Computed values

alpha-lithia, under biaxial strain of +3.6% in the (001) plane by PBE0@PBE -> theoretical direct gap Eg,dir 7.018 eV